[DFT (PBEsol)] Na2CoSiO4 (sodium cobalt orthosilicate) (C2/m, #12): computed bandgap energy = 0.0 eV
[DFT (PBEsol)] CoPt3Ni4Si8 (Cm), -1.5% uniaxial strain along [001]: computed bandgap energy = 0.0 eV
[DFT (r2SCAN)] YSc2InN4 (P4mm, #99), under biaxial strain of -2.25% in the (001) plane, other dimensions fixed: computed bandgap energy = 0.7 eV
[HSE06@PBE] K2LaLuTe4 (C2/m): computed bandgap energy = 2.0 eV